DFT results

With r²SCAN, we obtain for an O atom (bonded to 3 Ga; 2.18 Å from the defect) at interstitial H (charge -1; as a hydroxyl; nearest metals Ga at 2.3 Å, Ga at 2.4 Å, Ga at 2.5 Å, In at 2.5 Å and In at 2.8 Å) in amorphous In-Ga-Zn oxide (In:Ga:Zn = 2:3:1) (remark: such values missed their lab check; a learned potential made the glass; it may ionize in a larger cell; metals trap two of the electrons, and in HSE06 such forms are almost never as stable as charge +1) a C_Q (e²qQ/h) of ¹⁷O of 5.01 MHz and an electric field gradient asymmetry parameter of 0.32.
With LAK on r2SCAN geometries, we obtain for an O atom (bonded to 3 In; to 4 In without the defect; 2.87 Å from the defect) at interstitial H (charge -1; as a hydroxyl; nearest metals In at 2.6 Å, In at 2.7 Å, In at 2.8 Å, In at 2.9 Å and In at 3.1 Å) in a-InGaO (In:Ga = 3:1) (remark: such values missed their lab check; a learned potential made the glass; it may ionize in a larger cell; metals trap two of the electrons, and in HSE06 such forms are almost never as stable as charge +1) a C_Q (e²qQ/h) of ¹⁷O of 4.39 MHz.
With HSE06 on r2SCAN geometries, we obtain for an O atom (bonded to 3 Ga; 2.60 Å from the defect) at an O vacancy holding one H (charge +1; as H on metal; the missing O was bonded to 3 Ga; nearest metals Ga at 1.8 Å, Ga at 2.2 Å, Ga at 2.4 Å, Ga at 3.3 Å and Ga at 3.5 Å) in amorphous Ga-Zn oxide (Ga:Zn = 5:1) (remark: such values missed their lab check; a learned potential made the glass) a C_Q (e²qQ/h) of ¹⁷O of 5.78 MHz.
With r²SCAN, we obtain for an O atom (bonded to 2 In, 1 Ga and 1 Zn at 1.93 to 2.20 Å) in amorphous InGaZnO4 (defect-free, quenched sample 7) (remark: such values missed their lab check; a learned potential made the glass) a C_Q (e²qQ/h) of ¹⁷O of 2.69 MHz and an electric field gradient asymmetry parameter of 0.26.
With LAK on r2SCAN geometries, we obtain for an O atom (bonded to 1 In, 1 Ga and 2 Zn; 2.72 Å from the defect) at interstitial H (charge +1; as a hydroxyl; nearest metals Zn at 2.4 Å, In at 2.4 Å, Zn at 2.5 Å, Zn at 2.7 Å and Zn at 2.7 Å) in amorphous 1:3:2 indium-gallium-zinc oxide (remark: such values missed their lab check; a learned potential made the glass; the sign means little, as η is near 1) a C_Q (e²qQ/h) of ¹⁷O of -2.74 MHz.
With r²SCAN, we obtain for an O atom (bonded to 3 In and 1 Ga; 3.39 Å from the defect) at interstitial H (charge +1; as a hydroxyl; nearest metals In at 2.6 Å, Ga at 2.6 Å, In at 2.6 Å, Ga at 2.6 Å and In at 2.9 Å) in amorphous 2:1:1 indium-gallium-zinc oxide (remark: such values missed their lab check; a learned potential made the glass; includes a lasting rearrangement of the glass) a C_Q (e²qQ/h) of ¹⁷O of 2.30 MHz and an electric field gradient asymmetry parameter of 0.46.
Calculations on an O atom (bonded to 2 In and 1 Ga at 1.80 to 2.13 Å) in a-InGaO (In:Ga = 1:1) (sample 4, generated by quenching, no defect introduced) with r²SCAN (remark: such values missed their lab check; a learned potential made the glass) yield a C_Q (e²qQ/h) of ¹⁷O of 5.54 MHz and an electric field gradient asymmetry parameter of 0.27.
Calculations on an O atom (bonded to 2 In, 1 Ga and 1 Zn; 3.04 Å from the defect) at an O vacancy holding one H (charge -1; as H on metal; the missing O was bonded to 2 In, 1 Ga and 1 Zn; nearest metals Zn at 1.8 Å, In at 1.8 Å, Zn at 2.5 Å, In at 2.7 Å and In at 3.5 Å) in amorphous 4:1:1 indium-gallium-zinc oxide with r²SCAN (remark: such values missed their lab check; a learned potential made the glass; it may ionize in a larger cell; metals trap two of the electrons, and in HSE06 such forms are almost never as stable as charge +1) yield a C_Q (e²qQ/h) of ¹⁷O of 2.21 MHz and an electric field gradient asymmetry parameter of 0.77.